Relaxed structures from a DFT study of SiHI2 adsorbed on Si-terminated tetragonal WSi2(112) precovered with 9.6 CO per nm²

They can include metastable forms and reference structures, such as a clean host or a free molecule. Learned potentials proposed many of the starting structures, and made any amorphous part.

A slab (C12HI2O12Si61W24), relaxed in rev-vdW-DF2 with the first 48 atoms held:
112
Lattice="12.8777 0 0 -3.2607 9.6582 0 0 0 27.5" pbc="T T F"
Si 3.079 3.092 6
Si 9.518 3.092 6
Si -0.154 6.311 6
Si 6.285 6.311 6
Si 3.051 9.531 6
Si 9.49 9.531 6
Si 5.51 2.3 6.67
Si 11.949 2.3 6.67
Si 2.276 5.519 6.67
Si 8.715 5.519 6.67
Si -0.957 8.739 6.67
Si 5.482 8.739 6.67
W 1.479 1.485 7.322
W 7.918 1.485 7.322
W 4.685 4.705 7.322
W 11.124 4.705 7.322
W 1.451 7.924 7.322
W 7.89 7.924 7.322
Si 3.887 0.671 7.973
Si 10.326 0.671 7.973
Si 0.654 3.89 7.973
Si 7.093 3.89 7.973
Si 3.86 7.109 7.973
Si 10.299 7.109 7.973
Si 3.085 3.098 8.643
Si 9.524 3.098 8.643
Si -0.148 6.317 8.643
Si 6.29 6.317 8.643
Si 3.057 9.537 8.643
Si 9.496 9.537 8.643
W 5.493 2.283 9.294
W 11.932 2.283 9.294
W 2.26 5.503 9.294
W 8.699 5.503 9.294
W -0.973 8.722 9.294
W 5.465 8.722 9.294
Si 1.462 1.468 9.946
Si 7.901 1.468 9.946
Si 4.668 4.688 9.946
Si 11.107 4.688 9.946
Si 1.435 7.907 9.946
Si 7.874 7.907 9.946
Si 3.893 0.676 10.616
Si 10.332 0.676 10.616
Si 0.66 3.896 10.616
Si 7.099 3.896 10.616
Si 3.866 7.115 10.616
Si 10.304 7.115 10.616
W 3.05 3.115 11.267
W 9.528 3.094 11.328
W -0.154 6.269 11.335
W 6.276 6.324 11.294
W 3.07 9.488 11.313
W 9.467 9.533 11.312
Si 11.909 2.286 11.914
Si 8.714 5.51 11.907
Si 5.473 8.717 11.906
Si 5.511 2.281 11.956
Si 2.265 5.449 11.99
Si -1.019 8.736 11.965
Si 1.545 1.534 12.517
Si 1.473 7.914 12.577
Si 7.868 1.519 12.657
Si 11.123 4.661 12.709
Si 4.686 4.771 12.669
Si 7.934 7.955 12.741
W 3.879 0.686 13.08
W 7.151 3.956 13.199
W 10.278 0.671 13.267
W 10.316 7.075 13.351
W 3.878 7.157 13.375
W 0.607 3.888 13.487
Si 3.814 3.011 13.846
Si 6.332 6.404 13.811
Si -0.118 6.488 13.81
Si 9.47 2.958 13.94
Si 2.848 9.618 13.894
Si -0.462 1.609 14.312
Si 8.633 5.625 14.557
Si -2.309 9.274 14.584
Si 5.005 9.378 14.598
Si 2.241 5.674 14.796
C 7.465 9.313 14.888
C 2.663 0.264 15.006
Si 0.786 8.638 15.016
C 6.51 3.597 15.077
C -0.165 4.28 15.282
C -2.197 6.811 15.287
C 4.351 6.894 15.317
Si 2.159 2.855 15.396
C 9.474 4.164 15.534
O 7.76 8.788 15.912
O 2.424 1.293 16.007
C 1.406 7.024 16.078
C 11.874 1.854 16.175
O 6.178 3.483 16.185
C 7.821 6.25 16.196
C 2.657 4.367 16.4
O -0.544 4.514 16.361
O -2.006 6.708 16.443
O 4.596 6.753 16.457
C -2.581 9.201 16.618
O 9.544 3.83 16.686
Si 7.988 0.389 16.889
H 8.378 1.827 16.857
O 1.151 6.856 17.228
O 11.645 1.813 17.295
O 7.439 6.155 17.27
I 5.562 0.437 17.517
O 3.064 4.65 17.481
O -2.703 9.273 17.745
I 5.911 9.059 18.796

A slab (C12HI2O12Si61W24), relaxed in rev-vdW-DF2 with the first 48 atoms held:
112
Lattice="12.8777 0 0 -3.2607 9.6582 0 0 0 27.5" pbc="T T F"
Si 3.079 3.092 6
Si 9.518 3.092 6
Si -0.154 6.311 6
Si 6.285 6.311 6
Si 3.051 9.531 6
Si 9.49 9.531 6
Si 5.51 2.3 6.67
Si 11.949 2.3 6.67
Si 2.276 5.519 6.67
Si 8.715 5.519 6.67
Si -0.957 8.739 6.67
Si 5.482 8.739 6.67
W 1.479 1.485 7.322
W 7.918 1.485 7.322
W 4.685 4.705 7.322
W 11.124 4.705 7.322
W 1.451 7.924 7.322
W 7.89 7.924 7.322
Si 3.887 0.671 7.973
Si 10.326 0.671 7.973
Si 0.654 3.89 7.973
Si 7.093 3.89 7.973
Si 3.86 7.109 7.973
Si 10.299 7.109 7.973
Si 3.085 3.098 8.643
Si 9.524 3.098 8.643
Si -0.148 6.317 8.643
Si 6.29 6.317 8.643
Si 3.057 9.537 8.643
Si 9.496 9.537 8.643
W 5.493 2.283 9.294
W 11.932 2.283 9.294
W 2.26 5.503 9.294
W 8.699 5.503 9.294
W -0.973 8.722 9.294
W 5.465 8.722 9.294
Si 1.462 1.468 9.946
Si 7.901 1.468 9.946
Si 4.668 4.688 9.946
Si 11.107 4.688 9.946
Si 1.435 7.907 9.946
Si 7.874 7.907 9.946
Si 3.893 0.676 10.616
Si 10.332 0.676 10.616
Si 0.66 3.896 10.616
Si 7.099 3.896 10.616
Si 3.866 7.115 10.616
Si 10.304 7.115 10.616
W 3.045 3.076 11.328
W 9.544 3.076 11.314
W -0.16 6.29 11.332
W 6.288 6.327 11.303
W 3.034 9.534 11.285
W 9.47 9.515 11.294
Si 5.464 8.752 11.846
Si 11.921 2.31 11.908
Si 2.328 5.505 11.938
Si -0.948 8.705 11.914
Si 5.495 2.316 12.038
Si 8.699 5.508 11.956
Si 1.418 1.417 12.578
Si 7.827 1.521 12.672
Si 11.149 4.677 12.67
Si 1.458 7.909 12.661
Si 7.836 7.89 12.732
Si 4.691 4.599 12.891
W 3.907 0.617 13.23
W 7.211 3.952 13.237
W 3.857 7.193 13.158
W 10.348 0.714 13.332
W 10.358 7.159 13.344
W 0.679 3.949 13.385
Si 9.395 9.4 13.813
Si 3.101 9.561 13.846
Si 2.929 2.771 13.892
Si 9.399 2.971 13.88
Si -0.138 6.333 13.897
Si 6.124 6.532 13.898
Si 5.391 8.816 14.438
Si 2.55 5.43 14.531
Si -0.339 1.942 14.564
Si 8.898 5.51 14.62
C 3.864 4.104 14.733
Si -0.996 9.068 14.699
C 4.493 0.984 15.113
C 10.095 4.171 15.241
C 6.822 5.486 15.224
C 3.39 6.928 15.213
C 10.102 1.06 15.309
C 0.576 4.223 15.387
C 10.479 7.036 15.353
C 0.202 7.741 15.467
Si 6.315 3.767 15.656
O 4.631 3.946 15.837
O 7.957 6.095 15.873
O 4.713 1.158 16.247
O 10.813 3.944 16.187
C 1.611 0.345 16.338
C 0.273 1.329 16.349
O 3.773 7.312 16.336
C 5.297 8.351 16.299
O 9.924 1.259 16.444
O 0.852 7.601 16.443
O 0.595 4.356 16.546
O -2.345 6.973 16.518
O 5.836 8.356 17.325
O 2.174 0.203 17.384
O -0.261 1.487 17.406
Si 7.188 3.429 17.831
H 8.64 3.754 17.809
I 6.949 1.187 18.781
I 6.013 5.106 19.181

A slab (C12HI2O12Si61W24), relaxed in rev-vdW-DF2 with the first 48 atoms held:
112
Lattice="12.8777 0 0 -3.2607 9.6582 0 0 0 27.5" pbc="T T F"
Si 3.079 3.092 6
Si 9.518 3.092 6
Si -0.154 6.311 6
Si 6.285 6.311 6
Si 3.051 9.531 6
Si 9.49 9.531 6
Si 5.51 2.3 6.67
Si 11.949 2.3 6.67
Si 2.276 5.519 6.67
Si 8.715 5.519 6.67
Si -0.957 8.739 6.67
Si 5.482 8.739 6.67
W 1.479 1.485 7.322
W 7.918 1.485 7.322
W 4.685 4.705 7.322
W 11.124 4.705 7.322
W 1.451 7.924 7.322
W 7.89 7.924 7.322
Si 3.887 0.671 7.973
Si 10.326 0.671 7.973
Si 0.654 3.89 7.973
Si 7.093 3.89 7.973
Si 3.86 7.109 7.973
Si 10.299 7.109 7.973
Si 3.085 3.098 8.643
Si 9.524 3.098 8.643
Si -0.148 6.317 8.643
Si 6.29 6.317 8.643
Si 3.057 9.537 8.643
Si 9.496 9.537 8.643
W 5.493 2.283 9.294
W 11.932 2.283 9.294
W 2.26 5.503 9.294
W 8.699 5.503 9.294
W -0.973 8.722 9.294
W 5.465 8.722 9.294
Si 1.462 1.468 9.946
Si 7.901 1.468 9.946
Si 4.668 4.688 9.946
Si 11.107 4.688 9.946
Si 1.435 7.907 9.946
Si 7.874 7.907 9.946
Si 3.893 0.676 10.616
Si 10.332 0.676 10.616
Si 0.66 3.896 10.616
Si 7.099 3.896 10.616
Si 3.866 7.115 10.616
Si 10.304 7.115 10.616
W 3.067 3.052 11.332
W 9.525 3.106 11.323
W -0.18 6.304 11.306
W 6.271 6.329 11.319
W 3.054 9.52 11.305
W 9.489 9.504 11.3
Si 2.28 5.45 11.924
Si -0.948 8.721 11.901
Si 5.434 8.748 11.922
Si 5.523 2.313 12.023
Si 11.926 2.308 11.994
Si 8.669 5.503 11.957
Si 1.472 1.399 12.514
Si 11.102 4.693 12.643
Si 1.436 7.881 12.596
Si 7.865 1.533 12.655
Si 7.869 7.906 12.675
Si 4.648 4.55 12.939
W 3.983 0.591 13.181
W 10.34 0.699 13.194
W 3.775 7.132 13.237
W 7.187 3.949 13.269
W 0.648 3.974 13.379
W 10.334 7.217 13.365
Si -0.224 6.268 13.818
Si 9.386 9.567 13.842
Si 9.403 2.951 13.931
Si 6.079 6.491 13.863
Si 3.071 9.458 13.855
Si 2.929 2.709 13.97
Si 2.48 5.33 14.483
Si 8.847 5.593 14.577
Si 5.961 8.738 14.632
Si -0.761 8.918 14.685
Si 0.813 1.812 14.862
C 3.784 4.05 14.9
C 4.622 0.938 15.041
C 10.696 1.286 15.072
C 6.783 5.508 15.228
C 0.06 4.066 15.309
C 3.822 7.034 15.253
C 0.344 7.469 15.292
C 7.697 0.101 15.356
C 10.396 7.231 15.38
C 9.756 4.173 15.454
Si 6.324 3.805 15.748
O 7.889 6.244 15.799
O 4.627 3.934 15.933
C 1.844 0.546 16.065
O 1.137 7.147 16.144
O 4.852 1.079 16.183
O 10.935 1.528 16.196
O 7.543 0.658 16.398
O -0.19 4.283 16.43
O 3.982 7.042 16.414
C 6.75 8.532 16.426
O 10.408 7.225 16.547
O 9.974 3.953 16.612
O 1.986 0.529 17.243
O 6.813 8.454 17.559
Si 7.039 3.366 18.001
H 8.213 2.464 18.081
I 7.677 5.457 19.131
I 5.168 2.389 19.251

A slab (C12O12Si60W24), relaxed in rev-vdW-DF2 with the first 48 atoms held:
108
Lattice="12.8777 0 0 -3.2607 9.6582 0 0 0 27.5" pbc="T T F"
Si 3.079 3.092 6
Si 9.518 3.092 6
Si -0.154 6.311 6
Si 6.285 6.311 6
Si 3.051 9.531 6
Si 9.49 9.531 6
Si 5.51 2.3 6.67
Si 11.949 2.3 6.67
Si 2.276 5.519 6.67
Si 8.715 5.519 6.67
Si -0.957 8.739 6.67
Si 5.482 8.739 6.67
W 1.479 1.485 7.322
W 7.918 1.485 7.322
W 4.685 4.705 7.322
W 11.124 4.705 7.322
W 1.451 7.924 7.322
W 7.89 7.924 7.322
Si 3.887 0.671 7.973
Si 10.326 0.671 7.973
Si 0.654 3.89 7.973
Si 7.093 3.89 7.973
Si 3.86 7.109 7.973
Si 10.299 7.109 7.973
Si 3.085 3.098 8.643
Si 9.524 3.098 8.643
Si -0.148 6.317 8.643
Si 6.29 6.317 8.643
Si 3.057 9.537 8.643
Si 9.496 9.537 8.643
W 5.493 2.283 9.294
W 11.932 2.283 9.294
W 2.26 5.503 9.294
W 8.699 5.503 9.294
W -0.973 8.722 9.294
W 5.465 8.722 9.294
Si 1.462 1.468 9.946
Si 7.901 1.468 9.946
Si 4.668 4.688 9.946
Si 11.107 4.688 9.946
Si 1.435 7.907 9.946
Si 7.874 7.907 9.946
Si 3.893 0.676 10.616
Si 10.332 0.676 10.616
Si 0.66 3.896 10.616
Si 7.099 3.896 10.616
Si 3.866 7.115 10.616
Si 10.304 7.115 10.616
W 3.063 3.123 11.313
W 9.486 3.116 11.342
W -0.161 6.272 11.34
W 6.292 6.305 11.317
W 3.07 9.493 11.27
W 9.48 9.54 11.311
Si 5.555 2.201 11.854
Si 11.91 2.277 11.942
Si 2.238 5.446 12.029
Si 8.679 5.498 11.974
Si -1.023 8.739 11.974
Si 5.462 8.717 12.009
Si 1.565 1.532 12.565
Si 7.889 1.462 12.552
Si 4.621 4.853 12.558
Si 1.474 7.924 12.552
Si 11.137 4.689 12.69
Si 7.921 8.025 12.734
W 3.927 0.645 13.063
W 10.251 0.753 13.244
W 7.03 3.86 13.323
W 10.303 7.1 13.349
W 3.845 7.159 13.279
W 0.638 3.88 13.483
Si 4.364 2.95 13.846
Si 6.236 6.384 13.839
Si -0.102 6.452 13.819
Si 9.486 3.096 13.924
Si 3.005 9.588 13.885
Si -0.534 1.636 14.35
Si 8.499 5.84 14.612
Si -2.38 9.309 14.581
Si 2.32 5.806 14.812
C 2.619 0.344 14.935
Si 0.68 8.628 14.937
C 7.116 9.4 14.94
Si 7.901 1.427 14.971
Si 2.435 2.969 15.207
C -2.063 6.802 15.248
C 4.314 7.645 15.17
C 6.486 3.867 15.268
C -0.004 4.241 15.342
C 9.41 4.338 15.518
O 2.469 1.415 15.892
O 7.246 8.898 15.996
C 1.542 7.195 16.122
C 11.775 1.866 16.183
C 2.831 4.47 16.297
O 4.545 7.887 16.289
O 6.196 3.953 16.395
C 8.079 6.527 16.438
O -1.823 6.685 16.395
O -0.3 4.452 16.451
C -2.646 9.205 16.558
O 9.563 3.986 16.651
O 11.464 1.782 17.28
O 1.465 7.125 17.302
O 3.291 4.762 17.36
O 7.792 6.404 17.535
O -2.842 9.264 17.678
